{"compound": "rhombohedral AuTiS2", "space_group": "R-3m, No. 166", "method": "r²SCAN", "free-carrier plasma energy without interband screening [eV]": 3.73, "minimum unscreened ħω_p over polarizations [eV]": 3.60, "lowest bulk plasmon energy [eV]": 19.40, "interband absorption onset energy [eV]": 0.54, "solar absorptivity of the opaque material [%]": 62, "visible transmittance T_vis at a film thickness of 10 nm [%]": 47}
{"compound": "La2ScPt3Sn4", "space_group": "P-4m2", "method": "r²SCAN", "free-carrier plasma energy without interband screening [eV]": 3.38, "minimum unscreened ħω_p over polarizations [eV]": 1.63, "lowest bulk plasmon energy [eV]": 13.14, "solar absorptivity of the opaque material [%]": 48, "visible transmittance T_vis at a film thickness of 10 nm [%]": 29, "width of the hyperbolic frequency range [eV]": 0.00}
{"compound": "monoclinic Ba4IrAg2", "space_group": "C2/m, No. 12", "method": "r²SCAN", "free-carrier plasma energy without interband screening [eV]": 2.30, "minimum unscreened ħω_p over polarizations [eV]": 1.81, "lowest bulk plasmon energy [eV]": 7.84, "solar absorptivity of the opaque material [%]": 52, "visible transmittance T_vis at a film thickness of 10 nm [%]": 37, "width of the hyperbolic frequency range [eV]": 0.00}
{"compound": "rhombohedral SrIr6In12", "space_group": "R-3m, No. 166", "method": "r²SCAN", "free-carrier plasma energy without interband screening [eV]": 3.38, "minimum unscreened ħω_p over polarizations [eV]": 3.20, "lowest bulk plasmon energy [eV]": 12.96, "solar absorptivity of the opaque material [%]": 44, "visible transmittance T_vis at a film thickness of 10 nm [%]": 28, "width of the hyperbolic frequency range [eV]": 0.00}
{"compound": "orthorhombic MgAg4Al", "space_group": "Amm2, No. 38", "method": "r²SCAN", "free-carrier plasma energy without interband screening [eV]": 7.90, "minimum unscreened ħω_p over polarizations [eV]": 7.46, "lowest bulk plasmon energy [eV]": 8.07, "negative of the ratio of the real to the imaginary part of the permittivity at 633 nm": 1.1, "solar absorptivity of the opaque material [%]": 20, "visible transmittance T_vis at a film thickness of 10 nm [%]": 32}
{"compound": "tetragonal Ca2Ir4GaGe3", "space_group": "P-4m2, No. 115", "method": "r²SCAN", "free-carrier plasma energy without interband screening [eV]": 4.00, "minimum unscreened ħω_p over polarizations [eV]": 2.89, "lowest bulk plasmon energy [eV]": 18.55, "negative of the ratio of the real to the imaginary part of the permittivity at 633 nm": 0.10, "solar absorptivity of the opaque material [%]": 41, "visible transmittance T_vis at a film thickness of 10 nm [%]": 28}
{"compound": "orthorhombic Ba3Zn3Si2", "space_group": "Cmcm, No. 63", "method": "r²SCAN", "free-carrier plasma energy without interband screening [eV]": 1.85, "minimum unscreened ħω_p over polarizations [eV]": 1.37, "lowest bulk plasmon energy [eV]": 10.18, "solar absorptivity of the opaque material [%]": 54, "visible transmittance T_vis at a film thickness of 10 nm [%]": 37, "width of the hyperbolic frequency range [eV]": 0.00}
{"compound": "orthorhombic CaAg", "space_group": "Cmcm, No. 63", "method": "r²SCAN", "free-carrier plasma energy without interband screening [eV]": 5.05, "minimum unscreened ħω_p over polarizations [eV]": 4.45, "lowest bulk plasmon energy [eV]": 4.05, "transparency window width above the plasmon energy [eV]": 0.00, "negative of the ratio of the real to the imaginary part of the permittivity at 633 nm": 1.2, "solar absorptivity of the opaque material [%]": 28}
{"compound": "BaMgPdGa2", "space_group": "Imm2", "method": "r²SCAN", "free-carrier plasma energy without interband screening [eV]": 4.13, "minimum unscreened ħω_p over polarizations [eV]": 3.79, "lowest bulk plasmon energy [eV]": 11.12, "negative of the ratio of the real to the imaginary part of the permittivity at 633 nm": 0.21, "solar absorptivity of the opaque material [%]": 38, "visible transmittance T_vis at a film thickness of 10 nm [%]": 26}
{"compound": "orthorhombic PdZn5", "space_group": "Pmmn, No. 59", "method": "r²SCAN", "free-carrier plasma energy without interband screening [eV]": 8.22, "minimum unscreened ħω_p over polarizations [eV]": 7.79, "lowest bulk plasmon energy [eV]": 12.57, "negative of the ratio of the real to the imaginary part of the permittivity at 633 nm": 1.0, "solar absorptivity of the opaque material [%]": 22, "visible transmittance T_vis at a film thickness of 10 nm [%]": 23}
{"compound": "Mg3PdAu4", "space_group": "P4/mmm", "method": "r²SCAN", "free-carrier plasma energy without interband screening [eV]": 7.09, "minimum unscreened ħω_p over polarizations [eV]": 6.55, "negative of the ratio of the real to the imaginary part of the permittivity at 633 nm": 1.4, "solar absorptivity of the opaque material [%]": 21, "visible transmittance T_vis at a film thickness of 10 nm [%]": 32, "width of the hyperbolic frequency range [eV]": 0.00}
{"compound": "Ca2PtAu3Al4", "space_group": "P-4m2", "method": "r²SCAN", "free-carrier plasma energy without interband screening [eV]": 5.10, "minimum unscreened ħω_p over polarizations [eV]": 3.31, "lowest bulk plasmon energy [eV]": 11.64, "negative of the ratio of the real to the imaginary part of the permittivity at 633 nm": 0.98, "solar absorptivity of the opaque material [%]": 28, "visible transmittance T_vis at a film thickness of 10 nm [%]": 32}
{"compound": "orthorhombic Pd2PtAg5", "space_group": "Immm, No. 71", "method": "r²SCAN", "free-carrier plasma energy without interband screening [eV]": 5.51, "minimum unscreened ħω_p over polarizations [eV]": 4.55, "negative of the ratio of the real to the imaginary part of the permittivity at 633 nm": 0.51, "solar absorptivity of the opaque material [%]": 34, "visible transmittance T_vis at a film thickness of 10 nm [%]": 31, "width of the hyperbolic frequency range [eV]": 0.00}
{"compound": "tetragonal YPd4Sn6", "space_group": "I-42m, No. 121", "method": "r²SCAN", "free-carrier plasma energy without interband screening [eV]": 4.02, "minimum unscreened ħω_p over polarizations [eV]": 3.04, "lowest bulk plasmon energy [eV]": 13.04, "solar absorptivity of the opaque material [%]": 38, "visible transmittance T_vis at a film thickness of 10 nm [%]": 21, "width of the hyperbolic frequency range [eV]": 0.00}
{"compound": "Ca2SnSbO6", "space_group": "P21/m", "method": "r²SCAN", "free-carrier plasma energy without interband screening [eV]": 2.31, "minimum unscreened ħω_p over polarizations [eV]": 1.26, "lowest bulk plasmon energy [eV]": 1.65, "interband absorption onset energy [eV]": 3.92, "transparency window width above the plasmon energy [eV]": 2.27, "solar absorptivity of the opaque material [%]": 74}
{"compound": "orthorhombic Sr3Al3Ge2", "space_group": "Cmcm, No. 63", "method": "r²SCAN", "free-carrier plasma energy without interband screening [eV]": 2.40, "minimum unscreened ħω_p over polarizations [eV]": 1.23, "lowest bulk plasmon energy [eV]": 12.18, "solar absorptivity of the opaque material [%]": 54, "visible transmittance T_vis at a film thickness of 10 nm [%]": 29, "width of the hyperbolic frequency range [eV]": 0.28}
{"compound": "rhombohedral Ba2MgAu6Al", "space_group": "R-3m, No. 166", "method": "r²SCAN", "free-carrier plasma energy without interband screening [eV]": 4.11, "minimum unscreened ħω_p over polarizations [eV]": 2.41, "lowest bulk plasmon energy [eV]": 18.95, "negative of the ratio of the real to the imaginary part of the permittivity at 633 nm": 0.37, "solar absorptivity of the opaque material [%]": 39, "visible transmittance T_vis at a film thickness of 10 nm [%]": 30}
{"compound": "tetragonal ScNi2P2", "space_group": "P4/nmm, No. 129", "method": "r²SCAN", "free-carrier plasma energy without interband screening [eV]": 3.87, "minimum unscreened ħω_p over polarizations [eV]": 3.17, "lowest bulk plasmon energy [eV]": 19.85, "solar absorptivity of the opaque material [%]": 43, "visible transmittance T_vis at a film thickness of 10 nm [%]": 19, "width of the hyperbolic frequency range [eV]": 0.00}
{"compound": "SrRu2Si2", "space_group": "I4/mmm", "method": "r²SCAN", "free-carrier plasma energy without interband screening [eV]": 2.95, "minimum unscreened ħω_p over polarizations [eV]": 2.58, "lowest bulk plasmon energy [eV]": 16.93, "solar absorptivity of the opaque material [%]": 52, "visible transmittance T_vis at a film thickness of 10 nm [%]": 37, "width of the hyperbolic frequency range [eV]": 0.00}
{"compound": "CrMnFeSb", "space_group": "F-43m", "method": "r²SCAN", "free-carrier plasma energy without interband screening [eV]": 1.87, "lowest bulk plasmon energy [eV]": 19.17, "solar absorptivity of the opaque material [%]": 51, "visible transmittance T_vis at a film thickness of 10 nm [%]": 26, "mean imaginary part of the interband dielectric function from 800 to 2500 nm": 18}
{"compound": "orthorhombic Zr4ZnC2", "space_group": "Cmcm, No. 63", "method": "r²SCAN", "free-carrier plasma energy without interband screening [eV]": 2.95, "minimum unscreened ħω_p over polarizations [eV]": 2.21, "lowest bulk plasmon energy [eV]": 17.01, "solar absorptivity of the opaque material [%]": 51, "visible transmittance T_vis at a film thickness of 10 nm [%]": 35, "width of the hyperbolic frequency range [eV]": 0.00}
{"compound": "rhombohedral Ba2Mg2Zn15", "space_group": "R-3m, No. 166", "method": "r²SCAN", "free-carrier plasma energy without interband screening [eV]": 3.78, "lowest bulk plasmon energy [eV]": 11.12, "negative of the ratio of the real to the imaginary part of the permittivity at 633 nm": 0.70, "solar absorptivity of the opaque material [%]": 26, "visible transmittance T_vis at a film thickness of 10 nm [%]": 15, "width of the hyperbolic frequency range [eV]": 0.00}
{"compound": "monoclinic Pt2Ge3", "space_group": "P21/m, No. 11", "method": "r²SCAN", "free-carrier plasma energy without interband screening [eV]": 4.65, "minimum unscreened ħω_p over polarizations [eV]": 3.30, "lowest bulk plasmon energy [eV]": 18.63, "negative of the ratio of the real to the imaginary part of the permittivity at 633 nm": 0.05, "solar absorptivity of the opaque material [%]": 40, "visible transmittance T_vis at a film thickness of 10 nm [%]": 23}
{"compound": "tetragonal ScMg4Zn5", "space_group": "P4/mmm, No. 123", "method": "r²SCAN", "free-carrier plasma energy without interband screening [eV]": 6.05, "minimum unscreened ħω_p over polarizations [eV]": 5.52, "lowest bulk plasmon energy [eV]": 12.47, "negative of the ratio of the real to the imaginary part of the permittivity at 633 nm": 1.0, "solar absorptivity of the opaque material [%]": 22, "visible transmittance T_vis at a film thickness of 10 nm [%]": 21}